Computed values

monoclinic Pb$_2$SSe (space group C2/m), (001)-plane biaxial strain: -2%
functional: DFT-r2SCAN
remark: without LO-TO splitting
top zone-centre optical mode: 214 cm⁻¹

orthorhombic SeOF$_2$ (space group Pca2$_1$), under 4 GPa
functional: HSE06+D3(BJ)
calculated lowest direct band-gap energy E$_{dir}$: 5.100 eV

B4AsP3 (space group P-43m)
functional: GFN1-xTB (tight binding)
effective mass of electrons: 0.44 m0

orthorhombic Sn$_3$CuO$_4$ (space group Amm2)
functional: DFT (LDA)
remark: doubtful: it includes the strain energy of another functional's geometry
formation energy from the elements: -1.28 eV per atom

tetragonal CoNi$_2$ (space group I4/mmm), (001)-plane biaxial strain: -1%
functional: DFT-PBEsol
min. optical phonon freq. at Γ (imag. as negative): 191.1 cm⁻¹

tetragonal Zr$_2$MoAu (space group P4/mmm)
functional: DFT-HSE06
volume per atom: 19.1 A^3/atom

MgPd2In (space group Fm-3m), on the lattice of TiPd2In
functional: PET-OMat-S (machine-learned potential)
remark: without LO-TO splitting
top zone-centre optical mode: 243 cm⁻¹

LiYRhBi (space group F-43m)
functional: DFT-PBEsol
remark: without LO-TO splitting
top zone-centre optical mode: 324 cm⁻¹

TiW2 (space group I4/mmm)
functional: r²SCAN+rVV10
in-plane ρ$_0$ × λ (⊥ c): 5.622 10⁻¹⁶ Ω m²
ρλ figure of merit for c-axis transport: 12.28 10⁻¹⁶ Ω m²
ΔE (vs. P-3m1 phase): 30.62 meV per atom

orthorhombic ZnRuGa (space group Pmmm)
functional: DFT-PBEsol
min. optical phonon freq. at Γ (imag. as negative): 108.2 cm⁻¹
dimensionless electron–phonon coupling λ$_{el}$-ph: 0.219
mean free path l$_e$ of conduction electrons at 300 K: 14.92 nm

hexagonal NbPd$_3$ (space group P6$_3$/mmc)
functional: BLYP
remark: doubtful: it includes the strain energy of another functional's geometry
formation energy from the elements: -0.33 eV per atom

trigonal Pd$_9$InSn$_2$ (space group P-3m1)
functional: DFT-HSE06
formation energy from the elements: -0.66 eV per atom

trigonal LaRuBiO$_6$ (space group P312)
functional: DFT-PBEsol
remark: doubtful: the gap is so narrow that the bands may be inverted
orientationally averaged effective hole mass (harmonic average): 1.711 m0

orthorhombic Si$_7$C (space group Pmm2), uniaxial strain ∥ [100]: -1.6%
functional: GFN1-xTB (tight binding)
total energy per atom referenced to zero strain: 2.267 meV per atom
uniaxial tensile stress (negative in compression): -2.422 GPa

tetragonal LaAuZnAl$_2$ (space group I-4m2)
functional: DFT-PBEsol
volume per atom: 20.1 A^3/atom

Sc2NS (space group R3m)
functional: PET-OMat-S (machine-learned potential)
bulk modulus: 132 GPa